| Crystal | Space group | Case | Method | Remark | Result |
|---|---|---|---|---|---|
| monoclinic Mg3Y3LuCo2 | Pm, no. 6 | - | PET-OMat-S (machine-learned potential) | - | transverse speed of sound in a polycrystal 2.237 km/s; elastic Debye temperature 258.9 K |
| BiAt | C2/m | Pb substituting for Bi (5-fold site), 1 in 12 | HSE06+D3(BJ) | doubtful | net spin moment of the cell 1 μB |
| orthorhombic Ta5W | Cmmm, no. 65 | neutral Ta-on-W antisite defect (Ta_W), 24-atom cell | r²SCAN | - | density of states within about 0.4 eV of the Fermi level 1.111 states/eV per atom |
| monoclinic Au3InBi2 | C2/m, no. 12 | substitutional Zn impurity at the In site (Zn_In), 1 in 6 | PET-MAD-S 1.6 (machine-learned potential) | - | substitution energy 0.4 eV |
| trigonal HfNbCSn | P-3m1, no. 164 | - | HISS | - | density of states within about 0.4 eV of the Fermi level 0.285 states/eV per atom |
| monoclinic Sr2O5I | C2, no. 5 | (1 0 0) facet, 13.6 Å film | r²SCAN | - | mean distance to the nearest neighbour 2.036 Å; distance between the film's outermost nuclei 12.43 Å; shortest distance between two atoms 1.836 Å |
| rhombohedral ScIr2Ga4 | R-3m, no. 166 | (0001) facet, 20.7 Å film | TASK | - | density of states within about 0.2 eV of the Fermi level 0.421 states/eV per atom |
| monoclinic GaAlNSb | Cc, no. 9 | - | r²SCAN | - | calculated widest gap near the Fermi level 0.768 eV; calculated gap between filled and empty levels 0.768 eV |
| trigonal Sn2Ge3C | P3m1, no. 156 | (11-20) facet, 3.9 Å film | r²SCAN | - | mean distance to the nearest neighbour 2.226 Å; distance between the film's outermost nuclei 3.202 Å; shortest distance between two atoms 1.878 Å |
| orthorhombic ThCrS3 | Pnma, no. 62 | (0 0 1) facet, 5.8 Å film | PBEsol | not the ground state | surface energy 0.7 J/m2 |
| monoclinic InGaAl3N5 | Cm, no. 8 | substitutional O impurity at the N site (O_N) (next to 2 Al, 1 Ga and 1 In), 1 in 15 | r2SCAN+rVV10 | - | substitution energy -1.0 eV |
| TlCu3Se2 | - | (100) slab, about 14 Å thick | PBEsol | doubtful: the gap is so narrow that the bands may be crossed or inverted | calculated smallest direct gap 0.091 eV |
| trigonal Pt4S4Se3Te | P3m1, no. 156 | - | HSEsol | - | density of states within about 0.4 eV of the Fermi level 0.069 states/eV per atom |
| trigonal Na2ThF6 | P321, no. 150 | (10-10) facet, 15.6 Å film | PBEsol | - | ionization energy 7.8 eV |
| In5NP3As | R3m | (11-20) surface, 4.1 Å film | HSE06 | - | calculated band gap 2.4 eV |
| tetragonal SrCo4Ge6 | I-42m, no. 121 | - | PBEsol | - | volume 15 Å³/atom |